Simulation summary

Crystal, Space group, System, Functional, Result
CdGe2P4Zn, "I-4, No. 82", -, DFT (LDA), volume per atom 20.4 Å³/atom
Mg3Zn2CdO6, P31m, -, HSEsol, calculated E_g 2.88 eV
AsPRu2, "Pmc21, No. 26", -, DFT-PBEsol, calculated E_g 0.00 eV
gallium(II) telluride (GaTe), -, ultrathin sheet, revPBE, CBM depth below vacuum 3.50 eV